Simulation summary

α-TiCr₂ | PBEsol (remark: not checked against measurements) | product of bulk resistivity and electron mean free path, ρ₀λ, for constant mean free path 12.1 ×10⁻¹⁶ Ω m²
bare wurtzite ZnO(10-10), Cl atom (bonded to 3 Zn of the surface) of the adsorbed product of the step MoO2Cl* → MoO2* + Cl* (earlier: MoO2Cl2 dissociates at its bond to Cl), coverage 0.75 per nm² | HSE06 ΔSCF on r²SCAN+rVV10 geometries (remark: its lab check passed, but had no case like this; the product may have lower forms) | Cl 2p3/2 BE (vs. E_vac of the adsorbate-free surface, one-point calibration to experiment) 204.47 eV
solid HfBr4, molecular crystal, space group Pa-3, 8 formula units per primitive cell, hypothetical packing copied from the Ti analogue | rev-vdW-DF2 (remark: this method missed its lab check on differences between like compounds; the real compound may be bridged, and far less volatile) | ZPE(gas) − ZPE(crystal) -1.2 kJ mol⁻¹
V_O–2H complex near the interface of m-HfO₂(001) on a-SiO₂, 0.5 Å into the monoclinic HfO2 from interface 2 | HISS (remark: one site in one model; includes a wider rearrangement of the stack; the passivant doesn't stay bonded at the defect; a nearby site is lower; a lower state of another sort isn't counted; not checked against measurements) | binding energy (positive if bound) relative to 2 free H atoms (Fermi level at the VBM of monoclinic HfO2) 11.49 eV
corundum (Al₂O₃), Al-site Os, net spin 1 μB at charge -4 and 2 μB at charge -5, in a metastable form at charge -4 | HISS (remark: one charge is never the lowest (negative U); the same atoms are lower as another defect; an unsure charge correction; such barriers missed their lab check, and real ones can be far lower) | electron capture barrier E_b (classical, CCD, initial charge state q = -4) 0.00 eV | Marcus barrier for conduction-band electron capture by the -4 charge state 0.00 eV
nitrogen incorporated in place of oxygen in an amorphous oxide of In, Ga and Zn in the atomic ratio 2:1:1, mean over sites | r²SCAN (remark: a learned potential made the glass; not checked against measurements, and a related check on crystals missed; a single hole may be bound too weakly) | trap depth E_c − E_t (+1/0) 0.71 eV | trap depth E_c − E_t (0/−1) 0.49 eV | trap level E_t − E_v (+1/0) 0.54 eV | trap level E_t − E_v (0/−1) 0.76 eV
the reaction SiCl3CH3* → SiCl2CH3* + Cl* on Si-terminated Mo3Si(110) | RPBE//rev-vdW-DF2 (remark: not checked against measurements) | Δ_rE for separately adsorbed species -0.51 eV
clean Pt(111), one impact of a neutral 6.8 eV Xe atom, incident at 45° from the normal, on a line that passes 1.34 Å from Pt at the top and 1.03 Å from Pt at the top, slab at 0 K, depths below the host's highest atom, negative above it | r²SCAN molecular dynamics (remark: one trajectory, not a mean) | depth of the projectile at t = 1.3 fs -4.38 Å | depth of the projectile at t = 24 fs -3.87 Å | depth of the projectile at t = 44.4 fs -3.40 Å | depth of the projectile at t = 64.8 fs -2.94 Å | depth of the projectile at t = 85.5 fs -2.48 Å | depth of the projectile at t = 107.4 fs -2.06 Å
TiGeSb (P4/nmm), r2SCAN structure | HSE06 | resistivity–mean free path product for transport along a, constant-λ approximation 12.6 ×10⁻¹⁶ Ω m² | ρ₀λ product along c (constant mean free path approximation) 51.1 ×10⁻¹⁶ Ω m² | product of bulk resistivity and electron mean free path ρ_0λ (constant λ, conductivity averaged over directions) 16.8 ×10⁻¹⁶ Ω m²
substitutional C impurity at a lattice site 4.0 Å beneath the (110) surface of Rh, C relaxes off the site | BEEF-vdW on rescaled rev-vdW-DF2 geometries (remark: the same calculation in rev-vdW-DF2 missed its lab check on pure metals) | substitution energy of C for Rh (C referenced to gas-phase CH₄ minus 2 H₂, Rh to solid Rh) 3.36 eV | seg. energy (ref. like site at depth 5.2 Å, negative favors this site) 0.04 eV
β-MoSi₂ (P6₂22), B interstitial | DD-RSH-CAM + a hydrogenic model with r²SCAN's band mass (remark: an unsure finite-size correction; a lower state may be missing; this method missed its lab check) | trap level E_t − E_v (+1/0) 0.36 eV | trap depth E_c − E_t (+1/0) 0.00 eV
amorphous InGaZnO4, O atom (bonded to 1 In, 2 Ga and 1 Zn; 3.65 Å from the defect) at an O vacancy holding two H (charge +2; as one H on metal and a hydroxyl; the missing O was bonded to 1 Ga and 3 Zn; nearest metals Zn at 1.8 Å, Zn at 1.9 Å, Zn at 2.7 Å, Ga at 3.1 Å and In at 3.4 Å) | r²SCAN (remark: such values missed their lab check; a learned potential made the glass) | oxygen-17 quadrupolar coupling C_Q 3.11 MHz | asymmetry parameter of the nuclear quadrupole interaction 0.29
[110] asymmetric tilt GB, 45.0°, (-2 2 7)/(-5 5 3), in fcc Cu | RPBE (remark: not checked against measurements; a lower structure may exist; may depend on the cell's size) | grain boundary energy per unit area 0.62 J/m²
reaction ScCp3* → Sc(cyclo[CCHCHCHCH])Cp2* + H* on Al/Sc-terminated Al3Sc(111) | r²SCAN+rVV10//rev-vdW-DF2 (remark: the same calculation in rev-vdW-DF2 missed its lab check; a lower path, on which other bonds change too, may exist) | forward barrier E_a,fwd, referenced to the adsorbed reactant 1.09 eV | E_a,app (from the gas-phase reactant) -0.38 eV
bare, distorted (100) surface of cubic TaN, surface Ta atom (bonded to 4 N, and to N of the adsorbate; 0.6 Å below the adsorbate-free surface's top heavy atom) beside reacted trisilylamine (split into SiH2 (on N and Ta), 3 × H (on Ta) and H4NSi2 (on N and Ta)), coverage 0.65 per nm² | r²SCAN ΔSCF on r²SCAN+rVV10 geometries (remark: its lab check passed, but had no case like this; the thin slab distorts; the surface is metastable, as it has a lower form; the slab is probably too thin, so it may be 0.4 eV off; other products may be lower) | Ta 4f7/2 binding energy shift relative to the substrate peak -0.40 eV | initial-state contribution to the Ta 4f7/2 core-level shift relative to the substrate peak -0.52 eV | screening component of the substrate-referenced tantalum 4f7/2 binding-energy shift 0.12 eV
the reactant complex of the gas-phase ligand exchange Pt(CH3)2(cod) + BH3 → PtH(CH3)(cod) + BH2CH3, singlet; cod: 1,5-cyclooctadiene | PBE0-D3(BJ)//ωB97X-D3(BJ) (remark: not checked against measurements) | relative enthalpy at 298 K (vs. separated reactants) -41.0 kJ mol⁻¹
asymmetric 59° (-3 1 7)/(0 0 -1) bicrystal boundary in NiSi (MnP prototype) | r²SCAN (remark: a lower structure may exist) | distance from the center of the largest interstitial hole to the nearest nucleus 2.19 Å
clean Ge(001)-2×1, reaction Sn (adatom) + Ge (top layer) → Sn (top layer) + Ge (adatom) (an adatom's exchange into the top layer), 2.56 nm² cell | rev-vdW-DF2//r²SCAN+rVV10 (remark: not checked against measurements) | net energy change on reaction, ΔE 0.26 eV | ΔE to the best-site product found 0.12 eV
bare Ru(0001), reaction AlMe2(OiPr) → AlMe(OiPr)* + Me* (AlMe2(OiPr) = isopropoxodimethylaluminium) at a full inhibitor layer of acetic acid (bound by AcOH → C2H3O2* + ½ H2; 7.6 per nm²), 1.57 nm² cell | r²SCAN+rVV10 (remark: not checked against measurements; from a constrained structure, not a true saddle) | apparent activation energy relative to the separated reactants 3.29 eV | activation energy E_a referenced to the adsorbed state 4.38 eV
alpha-quartz SiO₂ (P3₂21), complex formed by Si-site P and an O-site vacancy, net spin 0 μB at charge +3 and 1 μB at charge +2, in a metastable form at charge +3 | HSE06 (remark: the pair isn't bound at some charges; an unsure charge correction; from an extrapolated curve; such values missed their lab check) | reorganisation energy λ for q = +3, starting at the q = +2 equilibrium geometry 2.37 eV | dimensionless Huang–Rhys coupling constant S for the defect relaxing in charge state +3 from its charge +2 geometry 63
wurtzite AlN (P63mc), interstitial O, neutral, 1e20 defects/cm³, averaged over directions | PBEsol (partly with r²SCAN force constants) + T-matrix and Boltzmann transport (remark: the same calculation in r2SCAN missed its lab check) | κ_L at 200 K 263 W/m·K | κ_L at 400 K 130 W/m·K | κ_L at 600 K 88.2 W/m·K
pseudomorphic Co/V(100) | r²SCAN+rVV10 | epitaxial strain relative to bcc (100) at the same volume per atom (positive = tensile) 7.7 %
gaseous TaF4(NHMe)⁺, doublet, cation of: tetrafluoro(methylamido)tantalum | ωB97X-D3(BJ) | zero-point vibrational energy (ZPVE) 1.685 eV
bare Mo(110), MoCl5 adsorbed on a full inhibitor layer of aniline (bound by aniline → C6H6N* + ½ H2; 2.6 per nm²), 1.54 nm² cell | r²SCAN+rVV10 (remark: the adsorbed precursor is ionized, so this holds only at about one per cell) | shortest distance from the molecule's Cl to an inhibitor's H 2.27 Å | precursor Mo height above the top non-hydrogen atom of the undisturbed layer 3.3 Å | Q_Bader(adsorbate) -0.88 e
the gas-phase dissociation BMeCl → BMe + Cl | CCSD(T)//ωB97X-D3(BJ) (remark: not checked against measurements) | bond dissociation energy at 0 K 3.93 eV
Li₂Pd₃B (P4₃32), r2SCAN structure | r²SCAN + Boltzmann transport with a constant mean free path (remark: this method missed its lab check) | single-band carrier concentration at 295 K from the absolute value of the mean R_H 0.971 ×10²² cm⁻³ | Hall mobility per nm of mean free path at 295 K 2.79 cm²/(V s)
BN (F-43m), interstitial F | r²SCAN | Bader charge on F for defect charge state q = +1 -0.59 e | Bader charge on F for defect charge state q = 0 -0.81 e | Bader charge on F for defect charge state q = -1 -0.93 e
single Mo adatom on Ag-substituted W(110) (Ag in 1/4 of the top layer) | r²SCAN+rVV10 (remark: the added element's arrangement is assumed) | shortest adatom–W bond length at the saddle point of the hop with the lowest activation energy 2.31 Å | z_TS − z_top(clean) for the lowest-barrier hop 1.70 Å | Bader partial charge at the lowest-barrier hop's transition state 0.22 e | absolute Hirshfeld spin moment of the adatom at the saddle point of the easiest hop 2.53 μB
interstitial O near the interfaces of the HfO₂/SiO₂/Si(001) structure, 0.8 Å into the Si from interface 1, the upper (001) face of Si against SiO2, bonded to 2 Si at charge 0, Fermi level at the VBM of Si, against O2 molecules | HISS (remark: one site in one model; not converged with the cell's size; not checked against measurements) | E^f (q = 0) -4.39 eV
wurtzite GaN co-doped with Ca (4.17% of cation sites) and Zr (4.17% of cation sites), stress-free, one quasi-random Ga44Ca2Zr2N48 cell, uniform polarization reversal through the layered hexagonal structure | r²SCAN+rVV10 (remark: not checked against measurements) | barrier height for polarization switching 410.1 meV per formula unit | E_reversed − E_initial (dopants fixed in place) 3.8 meV per formula unit | c-axis spontaneous polarization, half the polarization change on switching 129.1 μC/cm²
bare TiSi₂(001) in the C54 phase, 3-hexyne adsorbed, 1.57 nm² cell, gas at 10 Pa | transition-state theory on rev-vdW-DF2//r²SCAN+rVV10 (remark: not checked against measurements; the adsorbed molecule has a nearly broken bond; the slab has a lower form) | log10 of the equilibrium fractional coverage of the molecular (non-dissociated) precursor state at 250 °C, ignoring its reactions 0.0
amorphous HfO2 with 6.7 OH per nm², reaction [C11H19O2]* + HfCl4 → Cl* + [C11H19O2]HfCl3* at a full inhibitor layer of 2,2,6,6-tetramethyl-3,5-heptanedione (enol) (bound by Hthd + OH* → C11H19O2* + H2O; 1.7 per nm²), 1.19 nm² cell, gas at 10 Pa | transition-state theory on optB88-vdW//r²SCAN+rVV10 (remark: not checked against measurements; an unconfirmed saddle; in the adsorbed product the ligand only bridges to the surface; one patch of a glass that a learned potential made; the product can fall back, so it assumes a further step that takes 1 s; with estimated vibrations) | log10 of the net rate per site in s⁻¹ at 150 °C, ignoring competing reactions -2.9 | log10 of the net rate per site in s⁻¹ at 250 °C, ignoring competing reactions -5.0 | log10 of the net rate per site in s⁻¹ at 350 °C, ignoring competing reactions -6.3